{"compound": "amorphous In-Zn-O with In:Zn = 5:1", "system": "In atom (with a share of the trapped electrons; neighbours O at 2.13, 2.13, 2.23 and 2.33 Å; nearest metal In at 2.85 Å; 3.5 Å from the defect) at interstitial H (charge -1; as a hydroxyl; nearest metals Zn at 2.5 Å, In at 2.6 Å, In at 2.9 Å, In at 2.9 Å and In at 3.0 Å)", "method": "r2SCAN meta-GGA", "remark": "a learned potential made the glass; it may ionize in a larger cell; metals trap two of the electrons, and in HSE06 such forms are almost never as stable as charge +1", "sphere-projected s population difference for the same atom (defective minus defect-free)": 0.09}